First-principles data

* tetragonal ordered TiIn0.8Al0.2 (space group P4/mmm), (1 0 5) surface plane: r2SCAN γ_surf 1.21 J/m^2